Simulation summary

When As3 Cr2 In1 (No. 18) is calculated with r2SCAN+rVV10 (remark: the magnetic order is undecided), the maximum atomic magnetic moment μ$_{max}$ is 3.15 Bohr magnetons, the μ_0M_s is 0.30 T, the unsigned degree of spin polarisation at E$_F$ is 63 % and the energy of the lowest non-ferromagnetic order relative to the ferromagnetic state is -5 meV per magnetic atom.
When LaCoHf2N4 (Pmma) is calculated with r2SCAN meta-GGA (remark: the magnetic order is undecided), the maximum atomic magnetic moment μ$_{max}$ is 0.39 Bohr magnetons, the μ_0M_s is 0.04 T, the unsigned degree of spin polarisation at E$_F$ is 60 % and the energy of the lowest non-ferromagnetic order relative to the ferromagnetic state is 0.0 meV per magnetic atom.
When Ag1 F2 Mo1 O4 P1 (No. 11) is calculated with r2SCAN+rVV10, the maximum atomic magnetic moment μ$_{max}$ is 1.06 Bohr magnetons, the μ_0M_s is 0.00 T and the energy of the lowest non-ferromagnetic order relative to the ferromagnetic state is -45 meV per magnetic atom.
When Nb1 Sb1 Se4 (No. 143) is calculated with r2SCAN+rVV10 (remark: the magnetic order is undecided), the maximum atomic magnetic moment μ$_{max}$ is 0.53 Bohr magnetons, the μ_0M_s is 0.07 T, the unsigned degree of spin polarisation at E$_F$ is 53 % and the energy of the lowest non-ferromagnetic order relative to the ferromagnetic state is 0.0 meV per magnetic atom.